| Formula | System | Theory | Remark | Result |
|---|---|---|---|---|
| reaction Ru(CH2CHCHCH2)(PhEt)* → Ru(cyclo[C(CH2CH2)CHCHCHCHCH])(CH2CHCHCH2)* + H* on Ru(10-15) precovered with 1.2 PhEt per nm² | 1.69 nm² cell, PhEt: ethylbenzene | harmonic transition-state theory on r2SCAN+rVV10//rev-vdW-DF2 | the same calculation in rev-vdW-DF2 missed its lab check on clean surfaces' barriers; an adsorbate's ring lies on the surface, and has nearly left its metal; the barrier may be too high, as the path starts above the reactants' lowest state; may be too fast, as any rise to the separated fragments isn't counted | lg(k_fwd/s⁻¹) at 200 °C 3.3; lg(k_fwd/s⁻¹) at 300 °C 4.7; lg(k_fwd/s⁻¹) at 400 °C 5.8 |
| the reaction Si3H8* → SiH3SiH2* + SiH3* on Si-terminated TaSi2(10-12) precovered with 7.9 CH3O per nm² | 1.53 nm² cell | harmonic transition-state theory on optB88-vdW//rev-vdW-DF2 | the same calculation in rev-vdW-DF2 missed its lab check on clean surfaces' barriers; the surface itself rearranges; the layer rearranges into a lower form than its reference; an adsorbed state may be short-lived; it may split as it lands; the layer has a lower arrangement that the search missed; counts from the reactant's rearranged layer; the top may be too high, as its layer is in a higher form than the reactant's; the search may have missed a lower arrangement of the layer; may include a further rebuilding of the surface; getting through the layer probably has a higher barrier; only an estimate, as no saddle converged | lg(k_fwd/s⁻¹) at 200 °C -8.8; lg(k_fwd/s⁻¹) at 300 °C -5.6; lg(k_fwd/s⁻¹) at 400 °C -3.3 |
| RhCl(CO)₂* ⟶ RhCl(CO)* + CO* on Al/Rh-terminated RhAl(110) with an H areal density of 11.9 atoms per nm² | 1.01 nm² cell | harmonic transition-state theory on optB88-vdW//rev-vdW-DF2 | the same calculation in rev-vdW-DF2 missed its lab check on clean surfaces' barriers; the saddle has no imaginary mode on a rigid slab; may be too fast, as any rise to the separated fragments isn't counted | lg(k_fwd/s⁻¹) at 200 °C 3.2; lg(k_fwd/s⁻¹) at 300 °C 4.9; lg(k_fwd/s⁻¹) at 400 °C 6.1; log10 of the reactive sticking coefficient at 300 °C, neglecting site blocking by the layer 0.0 |
| loss of the cyclic CH₂CH₂CHCHCH₂CHCHCH ligand from adsorbed Ir(cyclo-CH₂CH₂CHCHCH₂CHCHCH) to the Ir(100) surface, leaving Ir* | - | harmonic transition-state theory on RPBE//rev-vdW-DF2 | DFT didn't follow the whole path | lg(k_fwd/s⁻¹) at 200 °C -2.2; lg(k_fwd/s⁻¹) at 300 °C 0.3; lg(k_fwd/s⁻¹) at 400 °C 2.0; log10 of the reverse rate constant in s⁻¹ at 300 °C, per site at unit coverages 5.1 |
| reaction Ni(tmeda)Cl2* → NiCl2* + tmeda* on Al/Ni-terminated NiAl(110) precovered with 21.9 Ni per nm² | 1.64 nm² cell, tmeda: tetramethylethylenediamine | harmonic transition-state theory on r2SCAN+rVV10//rev-vdW-DF2 | the same calculation in rev-vdW-DF2 missed its lab check on clean surfaces' barriers; may include the slab's own magnetism; the program warned about an electronic state; an adsorbed state may be short-lived; the path may rise further; only an estimate, as no saddle converged; may be too fast, as any rise to the separated fragments isn't counted; may be bound too weakly, as this method favours another spin | lg(k_fwd/s⁻¹) at 200 °C 13.0; lg(k_fwd/s⁻¹) at 300 °C 13.1; lg(k_fwd/s⁻¹) at 400 °C 13.1 |
| elementary step CH₃CHCHC* → CH₂CHCHC* + H* at the Al/Ru-terminated (110) surface of RuAl | - | harmonic transition-state theory on RPBE//rev-vdW-DF2 | - | lg(k_fwd/s⁻¹) at 200 °C 5.6; lg(k_fwd/s⁻¹) at 300 °C 6.7; lg(k_fwd/s⁻¹) at 400 °C 7.5; log10 of the reverse rate constant in s⁻¹ at 300 °C, per site at unit coverages 7.0 |
| the reaction Rh(cod)(Cp)* + O* → Rh(cyclo[CH2CH2CHCHCH2CHCHCH])(Cp)* + OH* on Rh(100) | cod: 1,5-cyclooctadiene | harmonic transition-state theory on rev-vdW-DF2 | this method missed its lab check on barriers; a lower path, on which other bonds change too, may exist | common logarithm of the rate constant of the forward reaction in s⁻¹ per site, at 200 °C and unit coverages -2.3; common logarithm of the rate constant of the forward reaction in s⁻¹ per site, at 300 °C and unit coverages 0.3; common logarithm of the rate constant of the forward reaction in s⁻¹ per site, at 400 °C and unit coverages 2.2 |
| CHCCH₂O* dissociation to CHCCHO* + H* at the (0001) surface of cobalt | - | harmonic transition-state theory on r2SCAN+rVV10//rev-vdW-DF2 | the same calculation in rev-vdW-DF2 missed its lab check on barriers | lg(k_fwd/s⁻¹) at 200 °C 3.9; lg(k_fwd/s⁻¹) at 300 °C 5.5; lg(k_fwd/s⁻¹) at 400 °C 6.7; log10 of the reverse rate constant in s⁻¹ at 300 °C, per site at unit coverages 4.7 |